Calculated properties

With r2SCAN meta-GGA, we obtain for a Pb(Al) center in Al1 Hf3 N1 in Cmcm (1 out of 6) a density of states within about 0.4 eV of the Fermi level of 0.449 states/eV per atom.
With DFT-LDA, we obtain for Pb substituting for Zr in 1T-ZrTe2 in P-3m1 (5.56% Pb) a density of states within about 0.4 eV of the Fermi level of 0.339 states/eV per atom.
Calculations on a V(Pd)[0] center in Ag1 Pd2 W1 in P4/mmm (supercell size: 32 atoms) with r2SCAN meta-GGA yield a density of states within about 0.4 eV of the Fermi level of 0.532 states/eV per atom.
Calculations on Co1 Si1 Ta4 in P4/mcc with r2SCAN meta-GGA yield a density of states within about 0.4 eV of the Fermi level of 0.701 states/eV per atom.
With DFT (PBEsol), we obtain for a C(O) center (site 3 of 4) in Ba1 Nb7 O9 in P4/mmm (C doping level: 11.1%) a density of states within about 0.4 eV of the Fermi level of 0.323 states/eV per atom.
Calculations on B2 Ni3 Pd1 in Fmm2 with DFT (PBEsol) yield a density of states within about 0.4 eV of the Fermi level of 0.593 states/eV per atom.
With r2SCAN meta-GGA, we obtain for a neutral Ge vacancy in Sc2GeSe in R-3m (28-atom cell) a density of states within about 0.4 eV of the Fermi level of 0.274 states/eV per atom.
With DFT (PBEsol), we obtain for a Co(Mo)[0] center in Co5 Mo1 in R-3c (supercell size: 36 atoms) a density of states within about 0.4 eV of the Fermi level of 1.272 states/eV per atom, a spin polarisation near the Fermi level of -28.56 %, a net spin moment of the cell of 33.63 μB and a largest spin moment on one atom of 1.463 μB.
Calculations on a Ni(Pt) center (site 1 of 2) in Co5 Pd1 Pt2 in R3m (Ni doping level: 12.5%) with DFT (PBEsol) yield a density of states within about 0.4 eV of the Fermi level of 1.018 states/eV per atom, a spin polarisation near the Fermi level of -62.21 %, a net spin moment of the cell of 38.58 μB and a largest spin moment on one atom of 1.892 μB.
With GFN1-xTB (tight binding), we obtain for a V(W)[0] center (site 1 of 2) in Mo1 Nb1 S8 W2 in Pmm2 (supercell size: 24 atoms) a density of states within about 0.4 eV of the Fermi level of 0.542 states/eV per atom.
With r2SCAN+SOC, we obtain for a neutral Ag vacancy (site 3 of 3) in Sr2Ag4ZnSn3 in P-4m2 (30-atom cell) a density of states within about 0.4 eV of the Fermi level of 0.433 states/eV per atom.
With optB88-vdW, we obtain for W substituting for Fe in FeIr3 in P4/mmm (1 in 8) a density of states within about 0.4 eV of the Fermi level of 1.038 states/eV per atom, a spin polarisation near the Fermi level of 1.76 %, a net spin moment of the cell of 2.429 μB and a largest spin moment on one atom of 2.434 μB.
With HSE06 hybrid DFT, we obtain for Nb4W2SiGe3 in Amm2 a density of states within about 0.4 eV of the Fermi level of 0.461 states/eV per atom and an energy of mixing from Nb2WSi2 and Nb2WGe2 in the P4/mbm structure of -0.003 meV/atom.
With DFT (PBEsol), we obtain for a neutral Pt-on-Rh antisite in Y2RhPt5 in Pbam (32-atom cell) a density of states within about 0.4 eV of the Fermi level of 0.734 states/eV per atom.
With DFT (PBEsol), we obtain for a Re(Zr) center (3-fold site) in hexagonal zirconium monoxide in P-62m (1 out of 18) a density of states within about 0.4 eV of the Fermi level of 0.253 states/eV per atom.
Calculations on a Ga(Sn) center in Cr1 Rh6 Sn1 in P4/mmm (1 out of 4) with r2SCAN meta-GGA yield a density of states within about 0.4 eV of the Fermi level of 0.877 states/eV per atom, a spin polarisation near the Fermi level of 19.56 %, a net spin moment of the cell of 4.071 μB and a largest spin moment on one atom of 2.350 μB.
With optB88-vdW, we obtain for Pt3 S2 Se2 Te2 in Cm a density of states within about 0.4 eV of the Fermi level of 0.278 states/eV per atom.
Calculations on a S(O) center (6-fold site) in low-temperature orthorhombic lanthanum cuprate (1 out of 16) with HSE06 hybrid DFT yield a density of states within about 0.4 eV of the Fermi level of 0.098 states/eV per atom.
With DFT-LDA, we obtain for an Au(In)[0] center (9-fold site) in Au1 In2 Ni3 in P-6m2 (supercell size: 36 atoms) a density of states within about 0.4 eV of the Fermi level of 0.920 states/eV per atom.
Calculations on a Se(P) center in La2 P2 Pd5 in P4/mmm (1 out of 8) with HSE06 hybrid DFT (remark: doubtful: this method may have relaxed the cell to another structure than the given one) yield a density of states within about 0.4 eV of the Fermi level of 0.188 states/eV per atom.
With rMS-RPBEl, we obtain for C4 Mo1 Ta1 Zr2 in P2/m a density of states within about 0.4 eV of the Fermi level of 0.321 states/eV per atom.
Calculations on Ni7 Ta1 in P-6m2 with HSE12 yield a density of states within about 0.4 eV of the Fermi level of 0.536 states/eV per atom.
Calculations on a neutral Bi antisite on the Ir site in Ir2BiO6 in P-31m, No. 162 (27-atom cell) with HSE06 hybrid DFT (remark: not the ground state) yield a density of states within about 0.4 eV of the Fermi level of 0.150 states/eV per atom, a spin polarisation near the Fermi level of -60.59 %, a net spin moment of the cell of 6.697 μB and a largest spin moment on one atom of 0.724 μB.
Calculations on CoGa2 in Fddd with r2SCAN+rVV10 yield a density of states within about 0.4 eV of the Fermi level of 0.582 states/eV per atom.
With r2SCAN+SOC, we obtain for a V(Te)[0] center (site 2 of 2) in La8 N1 P3 Te4 in R-3m (supercell size: 32 atoms) a density of states within about 0.4 eV of the Fermi level of 0.472 states/eV per atom.
With r2SCAN meta-GGA, we obtain for Ga2 O1 Y4 in P21/m a density of states within about 0.4 eV of the Fermi level of 0.506 states/eV per atom.
Calculations on Ir substituting for Rh (12-fold site) in Rh3CuGa4 in C2/m (1 in 12) with DFT (PBEsol) yield a density of states within about 0.4 eV of the Fermi level of 0.315 states/eV per atom.
Calculations on a V(Ba)[0] center (next to 3 Ag and 2 Pt) in Ag2 Ba4 Pt1 in P-1 (supercell size: 35 atoms) with r2SCAN meta-GGA yield a density of states within about 0.4 eV of the Fermi level of 0.606 states/eV per atom.
With HSE06 hybrid DFT, we obtain for F2 Mo3 N16 Sc15 in C2 (middle pair) a density of states within about 0.4 eV of the Fermi level of 0.206 states/eV per atom.
With DFT-LDA, we obtain for YbAl2 in Fd-3m a density of states within about 0.4 eV of the Fermi level of 0.483 states/eV per atom.
Calculations on a Pt(Pd) center in Pd1 Rh1 Y2 in P4/mmm (1 out of 8) with r2SCAN meta-GGA yield a density of states within about 0.4 eV of the Fermi level of 0.527 states/eV per atom.
Calculations on molybdenum mononitride in P31c with MS1 yield a density of states within about 0.4 eV of the Fermi level of 0.362 states/eV per atom.